Compound & Symmetry & Functional & Remark & Total energy with respect to the Pbam structure [meV atom⁻¹] \\
\hline
CsPo & P63/mmc & r2SCAN+SOC & doubtful: it includes the strain energy of another functional's geometry & -5.450 \\